formula	symmetry	case	method	magnetic moment [μB/atom]
CaY2CrO6	R-3	-	PBE	0.20
molybdenum iron boride (Mo2FeB2)	P4/mbm	-1% strain applied along the [100] axis	PBEsol	0.34